DFT results

Calculations on tetragonal Cs$_2$TeO$_2$F$_4$ [I4/mmm, tetragonal] (under 1 GPa) with vdW-DF3-opt1 yield a computed VBM–CBM gap of 3.34 eV.